First-principles data

Formula & Space group & Method & ΔE_f [eV atom⁻¹] \\
\hline
calcium tetrafluoroberyllate (CaBeF4) & I-42m & DFT-PBE & -3.58 \\
Zn2(OH)4·5H2O & P1 & r2SCAN+rVV10 & -1.13 \\